{"formula": "(CH₃)₃CNH₂(ads) → CH₃C(CH₂)(CH₃)NH₂(ads) + H(ads) on MeCp-covered Ir(111) (1.9 MeCp/nm²)", "case": "in-plane cell area 1.61 nm²", "xc": "harmonic transition-state theory on optB88-vdW//rev-vdW-DF2", "remark": "the same calculation in rev-vdW-DF2 missed its lab check on clean surfaces' barriers; may be too fast, as any rise to the separated fragments isn't counted", "log10 k_f(200 °C) in s⁻¹": 2.8, "log10 k_f(300 °C) in s⁻¹": 4.4, "log10 k_f(400 °C) in s⁻¹": 5.6}
{"formula": "ALD surface step Ru(CH₂CHCHCH₂)(CO)₃* + O* → Ru(CH₂CHCHCH₂)(CO)₂* + CO₂* on Ru(0001) with 10.1 nm⁻² of preadsorbed O", "case": "in-plane cell area 1.59 nm²", "xc": "harmonic transition-state theory on optB88-vdW//rev-vdW-DF2", "remark": "the same calculation in rev-vdW-DF2 missed its lab check on clean surfaces' barriers; a ligand is bound by another atom than usual; the barrier may be too high, as the path starts above the reactants' lowest state; the barrier may be too low, as DFT didn't follow the whole path; a lower path may have been missed; may be too fast, as any rise to the separated fragments isn't counted", "log10 of the site-normalized forward rate constant in s⁻¹ at unit coverages, 200 °C": -2.5, "log10 of the site-normalized forward rate constant in s⁻¹ at unit coverages, 300 °C": 0.7, "log10 of the site-normalized forward rate constant in s⁻¹ at unit coverages, 400 °C": 2.9}
{"formula": "the reaction Rh(hfac)(CO)2* → Rh(CF3C(O)CC(CF3)O)(CO)2* + H* on Rh(111) precovered with 11.4 Al per nm²", "case": "1.57 nm² cell, hfac: hexafluoroacetylacetonate", "xc": "harmonic transition-state theory on r2SCAN+rVV10//rev-vdW-DF2", "remark": "the same calculation in rev-vdW-DF2 missed its lab check on clean surfaces' barriers; the surface itself rearranges; it may split as it lands; the layer has a lower arrangement that the search missed; the layer rearranges into a higher form than its reference, and a lower one may exist; the search may have missed a lower arrangement of the layer; the slab's lower magnetic state isn't used; may be too fast, as any rise to the separated fragments isn't counted", "log10 k_f(200 °C) in s⁻¹": -9.2, "log10 k_f(300 °C) in s⁻¹": -5.3, "log10 k_f(400 °C) in s⁻¹": -2.6}
{"formula": "the reaction MoCp2Cl2* → MoCpCl2* + (Cp)* on Mo(110) precovered with 14.3 Al per nm²", "case": "1.75 nm² cell", "xc": "harmonic transition-state theory on RPBE//rev-vdW-DF2", "remark": "only an estimate, as no saddle converged; may be too fast, as any rise to the separated fragments isn't counted", "log10 k_f(200 °C) in s⁻¹": 2.8, "log10 k_f(300 °C) in s⁻¹": 4.5, "log10 k_f(400 °C) in s⁻¹": 5.7, "base-10 logarithm of the reactive sticking coefficient at 300 °C": -9.4}